Calculated properties

Within VASP (r2SCAN), GaAs with 7.5×10¹⁴ cm⁻³ Ge at +0.6% strain (remark: the next with an even envelope) is found to have a splitting ΔE to the next level of 19.1 meV.
Within effective-mass theory with HSE06 parameters and dopant level, Si with 3×10¹⁴ cm⁻³ As at −0.4% strain (remark: the next with an even envelope) is found to have a splitting ΔE to the next level of 8.01 meV.